Computed values

amorphous MoO3 with 4.1 OH per nm² (a model of molybdenum's native oxide), carrying the product of O-H* + Ru(tmm)(CO)3 → O-Ru(CO)3(tmm·H)*, reaction Ru(CO)3(tmm·H)* + H2 → Ru(CO)2(tmm·H)(H2)* + CO, 1.46 nm² cell, gas at 10 Pa; transition-state theory on optB88-vdW//r2SCAN+rVV10 (remark: not checked against measurements; one patch of a glass that a learned potential made; the ligand could probably leave far faster unaided; with estimated vibrations); log10 of the net rate per site in s⁻¹, ignoring competing reactions (150 °C) -9.9; log10 of the net rate per site in s⁻¹, ignoring competing reactions (250 °C) -6.9; log10 of the net rate per site in s⁻¹, ignoring competing reactions (350 °C) -4.8; log10 of the net rate per site in s⁻¹, ignoring competing reactions (450 °C) -3.3
0.25 ML O(hcp)/Ru(0001) in the (2×2) phase, reaction Ru(tmm)(CO)3 → C7H5O3Ru* + H* (by C-H scission, on the surface's metal atoms; Ru(tmm)(CO)3 = tricarbonyl(trimethylenemethane)ruthenium) at a full inhibitor layer of (dimethylamino)trimethylsilane (bound by SiMe3(NMe2) → SiC3H9* + C2H6N*; 1.1 per nm²), 1.76 nm² cell; r2SCAN+rVV10 (remark: the inhibitors move aside, over an unknown barrier); reacting C-H distance at the transition state 1.66 Å; reacting H-Ru distance at the transition state 1.64 Å; reacting C-Ru distance at the transition state 2.21 Å
bare TiN(100), reaction [C4H9S]* + InMe3 → Me* + [C4H9S]InMe2 (InMe3 = trimethylindium) at a full inhibitor layer of butanethiol (bound by BuSH → C4H9S* + ½ H2; 5.6 per nm²), less one molecule per cell,, 1.78 nm² cell, gas at 10 Pa; transition-state theory on optB88-vdW//r2SCAN+rVV10 (remark: not checked against measurements; from a constrained structure, not a true saddle; its electronic state is in doubt; the products lie above the transition state; the reference layer relaxed to a lower form; the top may be a constrained point on the way into the layer; with estimated vibrations); Arrhenius activation energy of the reaction from the adsorbed state (250 °C) 0.47 eV; log10 of the rate constant of the reaction from the adsorbed state in s⁻¹ (250 °C) 6.6
bare W(110) slab, reaction MoO2Br2 → MoO2Br* + Br* at a full inhibitor layer of butanethiol (bound by BuSH → C4H9S* + ½ H2; 6.1 per nm²), 1.48 nm² cell; optB88-vdW//r2SCAN+rVV10 (remark: not checked against measurements; the inhibitors move aside, over an unknown barrier); reaction energy (from the separated reactants to the adsorbed products) -0.30 eV
rutile SnO2(110) terminated by 4.7 terminal and 4.7 bridging OH groups per nm², reaction Mo(CO)6 → Mo(CO)5* + CO, 1.29 nm² cell, gas at 10 Pa; transition-state theory on HSE06-D3(BJ)//r2SCAN+rVV10 (remark: r2SCAN+rVV10 missed its lab check on sticking probabilities; sensitive to the slab's thickness); log10 of the net rate per site in s⁻¹, ignoring competing reactions (150 °C) -9.8; log10 of the net rate per site in s⁻¹, ignoring competing reactions (250 °C) -7.9; log10 of the net rate per site in s⁻¹, ignoring competing reactions (350 °C) -6.6; log10 of the net rate per site in s⁻¹, ignoring competing reactions (450 °C) -5.6
non-crystalline HfO2 with 6.7 surface OH groups per square nanometer, reaction O-H* + HfCl4 → O-HfCl3* + HCl at a full inhibitor layer of FC6H4NH2 (bound by FC6H4NH2 + OH* → C6H5NF* + H2O; 3.3 per nm²), 1.19 nm² cell, gas at 10 Pa; transition-state theory on r2SCAN+rVV10 (remark: not checked against measurements; from a constrained structure, not a true saddle; one patch of a glass that a learned potential made; the top may be a constrained point on the way into the layer; with estimated vibrations); Arrhenius activation energy of the reaction from the adsorbed state (250 °C) 0.48 eV; log10 of the prefactor of the reaction from the adsorbed state in s⁻¹ (250 °C) 13.8; log10 of the rate constant of the reaction from the adsorbed state in s⁻¹ (250 °C) 9.2; log10 of the reaction probability per collision (250 °C) -1.9
bare Mo(110), AlCl3 adsorbed on a full inhibitor layer of butanethiol (bound by BuSH → C4H9S* + ½ H2; 5.9 per nm²), 1.54 nm² cell; optB88-vdW//r2SCAN+rVV10 (remark: not checked against measurements); molecular adsorption energy (negative if bound) -0.55 eV
Si(100)-(2×1), with one H on each dimer atom, carrying the product of Mo(MeCp)(CO)2(NO) → Mo(MeCp)(CO)(NO)* + CO, H2 adsorbed, 1.18 nm² cell; transition-state theory on rev-vdW-DF2//r2SCAN+rVV10 (remark: not checked against measurements); log10 of the rate constant of molecular desorption in s⁻¹ (150 °C) 12.1; log10 of the rate constant of molecular desorption in s⁻¹ (250 °C) 12.1; log10 of the rate constant of molecular desorption in s⁻¹ (350 °C) 12.0; log10 of the rate constant of molecular desorption in s⁻¹ (450 °C) 12.0